compound  symmetry  system  theory  surface formation energy [J m-2]
La2H5  I41/amd  (110) surface, 7.8 Å film  DFT-PBEsol  0.93